Ru2CuAl6 (C2/c), -1.5% uniaxial strain along [010], other dimensions held
functional: HSE06
remark: doubtful: the cells may differ in a second way, such as a distortion that only some of them made, so their differences needn't come from the stated change
near-Fermi-level density of states (DOS, window half-width ≈ 0.4 eV): 0.348 states/eV per atom
E(ε) − E(0): -0.456 meV atom⁻¹
uniaxial stress (tension positive): 0.856 GPa

Ag2InSbSe4 (Cmme)
functional: MS-B86bl
near-Fermi-level density of states (DOS, window half-width ≈ 0.4 eV): 0.235 states/eV per atom

Zr4Ti4CuAg3 (Cm, monoclinic)
functional: MS-PBEl
near-Fermi-level density of states (DOS, window half-width ≈ 0.4 eV): 0.767 states/eV per atom

ordered Ge2.5Si2.5C (Cm, monoclinic), +2.4% [010] uniaxial strain, lateral dimensions fixed
functional: PBEsol
near-Fermi-level density of states (DOS, window half-width ≈ 0.4 eV): 0.167 states/eV per atom
E(ε) − E(0): 3.931 meV atom⁻¹
uniaxial stress (tension positive): 3.187 GPa

Ru3CoCu6Al2 (Cm, monoclinic), +1.5% [010] uniaxial strain
functional: PBEsol
near-Fermi-level density of states (DOS, window half-width ≈ 0.4 eV): 0.706 states/eV per atom
spin polarization near the Fermi level: -21.25 %
max. atomic spin moment ms: 1.586 μB
E(ε) − E(0): 0.592 meV atom⁻¹
uniaxial stress (tension positive): 1.209 GPa

Ta11Cr (Cmmm, orthorhombic), under biaxial strain of +0.8% in the (100) plane
functional: r2SCAN
near-Fermi-level density of states (DOS, window half-width ≈ 0.4 eV): 1.200 states/eV per atom
E(ε) − E(0): 1.577 meV atom⁻¹
mean biaxial stress (tension positive): 1.818 GPa

LiTiPtGa (P4/nmm, tetragonal)
functional: PBEsol
near-Fermi-level density of states (DOS, window half-width ≈ 0.4 eV): 0.449 states/eV per atom
energy relative to the F-43m ordering: 283.7 meV atom⁻¹

Mg2ScNi9 (R-3m, rhombohedral)
functional: r2SCAN
near-Fermi-level density of states (DOS, window half-width ≈ 0.4 eV): 0.868 states/eV per atom
spin polarization near the Fermi level: -36.33 %
max. atomic spin moment ms: 0.369 μB

Ga3Al3N5P (Pmm2, orthorhombic), -1.5% [010] uniaxial strain, lateral dimensions fixed
functional: r2SCAN
remark: doubtful: the average over energy may be far from the value at the Fermi level itself, and can even change the other way
near-Fermi-level density of states (DOS, window half-width ≈ 0.4 eV): 0.029 states/eV per atom

NiGe4 (P3121, trigonal)
functional: LDA
remark: doubtful: the average over energy may be far from the value at the Fermi level itself, and can even change the other way
near-Fermi-level density of states (DOS, window half-width ≈ 0.4 eV): 0.381 states/eV per atom

TiOF (P41212)
functional: OFR2
near-Fermi-level density of states (DOS, window half-width ≈ 0.4 eV): 0.532 states/eV per atom
spin polarization near the Fermi level: 92.30 %
max. atomic spin moment ms: 0.908 μB

Ca4Co3Ir3Pb2 (R-3m), +2% biaxial strain in the (0001) plane
functional: PBEsol
near-Fermi-level density of states (DOS, window half-width ≈ 0.4 eV): 1.004 states/eV per atom
spin polarization near the Fermi level: -35.94 %
max. atomic spin moment ms: 1.216 μB
E(ε) − E(0): 8.237 meV atom⁻¹
mean biaxial stress (tension positive): 3.607 GPa

Sc2Co4SnGe (P4/nmm)
functional: PBEsol
near-Fermi-level density of states (DOS, window half-width ≈ 0.4 eV): 0.534 states/eV per atom
spin polarization near the Fermi level: 33.28 %
arithmetic mean of the Voigt and Reuss shear moduli: 81.88 GPa
Young's modulus (Voigt–Reuss–Hill average): 210.9 GPa
C11: 282.2 GPa
C12: 91.98 GPa

VMo3B4 (Cmc21), Cmc21 order with 50% unlike pairs
functional: optB88-vdW
near-Fermi-level density of states (DOS, window half-width ≈ 0.4 eV): 0.538 states/eV per atom

TiIrSi (Pnma, orthorhombic)
functional: TPSS
near-Fermi-level density of states (DOS, window half-width ≈ 0.4 eV): 0.641 states/eV per atom

HfVO4 (I41md, tetragonal), +1.5% [100] uniaxial strain, lateral dimensions fixed
functional: PBEsol
near-Fermi-level density of states (DOS, window half-width ≈ 0.4 eV): 0.364 states/eV per atom
spin polarization near the Fermi level: 94.36 %
max. atomic spin moment ms: 1.001 μB
E(ε) − E(0): 3.137 meV atom⁻¹
uniaxial stress (tension positive): 6.405 GPa

FeIr2Zn (R-3m, rhombohedral), ferromagnetic alignment
functional: PBEsol
near-Fermi-level density of states (DOS, window half-width ≈ 0.4 eV): 0.826 states/eV per atom
spin polarization near the Fermi level: 4.06 %
max. atomic spin moment ms: 2.477 μB

Ru6Zn5P (Immm)
functional: HISS
near-Fermi-level density of states (DOS, window half-width ≈ 0.4 eV): 0.628 states/eV per atom

Ca3W2O7 (I4/mmm, tetragonal)
functional: r2SCAN
near-Fermi-level density of states (DOS, window half-width ≈ 0.4 eV): 0.345 states/eV per atom

Yb4SiSe3 (P2/c)
functional: SG4
remark: doubtful
near-Fermi-level density of states (DOS, window half-width ≈ 0.4 eV): 0.555 states/eV per atom

Pt2NiZn (Pmmm, orthorhombic), FM state
functional: LDA (VWN)
near-Fermi-level density of states (DOS, window half-width ≈ 0.4 eV): 1.095 states/eV per atom
spin polarization near the Fermi level: -37.64 %
max. atomic spin moment ms: 0.635 μB

SrCaMgSi7 (P-4m2, tetragonal), same cell size and shape as SrCaMgGa7
functional: PBEsol
remark: doubtful
near-Fermi-level density of states (DOS, window half-width ≈ 0.4 eV): 0.418 states/eV per atom

MgY2Zn2Cd2 (P-1, triclinic)
functional: HSE06
near-Fermi-level density of states (DOS, window half-width ≈ 0.4 eV): 0.465 states/eV per atom

NiCu4 (P42/m, tetragonal)
functional: HSE06
near-Fermi-level density of states (DOS, window half-width ≈ 0.4 eV): 0.265 states/eV per atom